Simulation summary

Calculations on K2CdGeSeS3 (space group Cm) with B3LYP (remark: doubtful: it includes the strain energy of another functional's geometry) yield an energy relative to the composition-weighted average of K2CdGeSe4 and K2CdGeS4 in their I-42m forms of 3.247 meV/atom.